DFT-r2SCAN predicts that an O atom (bonded to 1 Ga and 2 Zn; to 1 Ga and 3 Zn without the defect; 3.70 Å from the defect) at an O vacancy holding two H (charge +2; as one H on metal and a hydroxyl; the missing O was bonded to 1 In, 1 Ga and 1 Zn; nearest metals Ga at 2.1 Å, Zn at 2.5 Å, In at 2.7 Å, Zn at 3.3 Å and Ga at 3.5 Å) in amorphous In-Ga-Zn oxide (In:Ga:Zn = 1:3:6) (remark: not checked against measurements; a learned potential made the glass; without the cell's charged background, about 0.2 eV higher per unit of positive charge; with the core hole its sign may differ) has an O 1s XPS binding energy shift (initial-state approximation) referenced to the mean of all O sites in the defect-free film of -0.12 eV and a defect-induced initial-state shift in the O 1s binding energy of the same atom of 0.09 eV.

DFT-r2SCAN gives Tl on In's site at the antiphase boundary on (110) in InAs in F-43m (after sliding sideways from the ideal structure, charge 0) a Bader charge on Tl at the site closest to the fault plane of 0.24 e, a d_min(Tl–X) at the site nearest the fault plane, X = any neighboring atom of 2.723 Å, a Bader charge on Tl in the bulk-like region far from the fault of 0.45 e, a nearest-neighbor distance of Tl far from the fault of 2.698 Å and a relaxation volume Ω_rel in the bulk-like region distant from the fault of 3.8 Å^3.

DFT-r2SCAN predicts that an isolated [110] wire in vacuum, 2.66 nm in diameter, of Al in No. 225 (99 atoms/cell) has a broken-bond fraction of the ideal bulk-truncated structure (bulk bonds ≤ 3.38 Å) of 10 % and a proportion of under-coordinated atoms in the unrelaxed, as-cut geometry of 32 %.

RPBE//r2SCAN+rVV10 predicts that the reaction Zn(C2H5)2(g) + H* → ZnC2H5* + C2H6(g) (exchange with a surface group; the molecule's C atom bonds to the surface group's H atom, and the rest of the molecule stays on the surface) at a surface P atom on H-covered InP(001)-2×2 (one H on each dimer, 1.39 nm² cell) (remark: not checked against measurements) has a ΔE_ads before reaction (negative if bound) of 0.31 eV, a reaction energy ΔE, separated reactants → separated products of -1.06 eV, an energy change from separated reactants to products still adsorbed on the surface of -0.85 eV and a desorption energy E_des (gaseous product) of -0.21 eV.

DFT-r2SCAN predicts that an O atom (bonded to 3 In and 1 Ga; 2.97 Å from the defect) at an O vacancy holding two H (charge +2; as one H on metal and a hydroxyl; the missing O was bonded to 4 In; nearest metals In at 2.1 Å, In at 2.2 Å, In at 2.3 Å, In at 2.6 Å and In at 3.6 Å) in amorphous In-Ga mixed oxide with a molar In-to-Ga ratio of 2:1 (remark: such values missed their lab check; a learned potential made the glass) has a ¹⁷O C_Q of 2.10 MHz and an electric field gradient asymmetry parameter of 0.56.

r2SCAN with HSE06 band edges predicts that substitutional lead on the carbon site in zinc-blende SiC (remark: spin-orbit coupling matters here, and is left out; an unsure finite-size correction) has a triple donor level (3+/2+) above Ev of 0.48 eV and a triple donor level (3+/2+) below Ec of 1.75 eV.

DFT-r2SCAN gives amorphous InGaZnO₄ with one O atom replaced by N (charge -1, as a nitride ion, with N bonded to Ga at 1.90 Å, Zn at 1.99 Å, In at 2.12 Å, In at 2.22 Å) (remark: a learned potential made the glass) a highest harmonic frequency from a partial Hessian of the defect atoms only of 718 cm^-1 and an atoms-in-molecules (AIM) charge on that nitrogen atom of -1.56 e.

vdW-DF2 predicts that AlMeCl2 adsorbed on bare W(110) (non-dissociative adsorption, θ = 0.88 nm⁻²) (remark: at best metastable, as a reacted form is lower in r2SCAN+rVV10) has a shortest bond length between an Al atom of the adsorbate and an W atom of the surface of 2.77 Å.

r2SCAN+rVV10 predicts that atomic Cl adsorbed on bare Si(100), with buckled dimers (p(2×2)) (coverage 0.85 per nm²) has a total Bader charge summed over the adsorbate atoms, net of nuclear charge of -0.78 e, a vacuum energy level shift on adsorption of 0.10 eV and a size of the Hirshfeld-partitioned spin moment on the adsorbed species of 0.00 μB.

ωB97X-D3(BJ) predicts that gaseous Ru(O2CH) (name: (formato)ruthenium) has a shortest central atom–ligand distance d(Ru–O) of 2.229 Å, a longest Ru–O distance from the central atom to a ligand of 2.237 Å and a θ(O–Ru–O) of 59 deg.

optB88-vdW//r2SCAN+rVV10 predicts that the reaction O-H* + RuO4 → O-RuO3(OH)* on β-Si3N4(0001) with 6.0 OH and 6.0 NH per nm² (1.50 nm² cell) (remark: r2SCAN+rVV10 missed its lab check on barriers; the slab has a lower form) has a transition-state energy relative to the adsorbed state of 1.19 eV and an ETS − E(separated reactants) of 0.73 eV.

DFT (LDA) gives polar orthorhombic (Pca21) ZrO₂ with Si on 6.25% of the cation sites (uniform cation-plane-crossing switching path through Pbcm (oxygen crosses), (001) film, ε_biax = -2%, one quasirandom Zr₃₀Si₂O₆₄ cell) (remark: not checked against measurements) a switching barrier Eb of 123.6 meV per formula unit, an E_reversed − E_initial (dopants fixed in place) of 1.2 meV per formula unit and a ½ΔP on switching, c-axis component of 77.8 μC/cm2.

rev-vdW-DF2 gives rhodium (111) substrate carrying an adsorbed layer of atomic bromine (lateral cell area: 1.01 nm²) (remark: lies above a mixture of thinner and denser layers in rev-vdW-DF2) an electron work function at a surface coverage of 9.9 nm⁻² of 5.33 eV and a mean net charge per adsorbate from Bader analysis, coverage 9.9 per nm² of -0.19 e.

DFT-PBEsol gives P42/nmc tetragonal Hf₀.₅Zr₀.₅O₂, Ca on 3.12% of cation sites, compensating O vacancies on 1.56% of O sites (epitaxial constraint: polar phase (111), biaxial strain -1%, orientation of lowest energy for this phase, 1 SQS, Zr₁₆Hf₁₅CaO₆₃) (remark: the same calculation in r2SCAN+rVV10 missed its lab check; the tetragonal cell is distorted, and is tetragonal only on average) an energy referenced to the polar Pca21 film of 26.1 meV per formula unit.

RPBE//rev-vdW-DF2 gives MoCp(CO) adsorbed on Mo(110) (remark: the same calculation in rev-vdW-DF2 missed its lab check; close to its periodic image, so may depend on the cell's size) an E_f (vs. Mo(s), CH₄(g), H₂O(g), H₂(g)) of 7.32 eV.

PBEsol ΔSCF on r2SCAN+rVV10 geometries predicts that a surface Co atom (bonded to H and 9 Co; level with the adsorbate-free surface's top heavy atom; one of 3 alike) beside reacted HCl (split into Cl (on Co) and H (on Co)) on adsorbate-free Co(0001) (surface coverage 1.19 nm⁻²) (remark: other products may be lower; about the mean of a spin-split line) has a Co 2p3/2 binding energy shift relative to the substrate peak of -0.13 eV.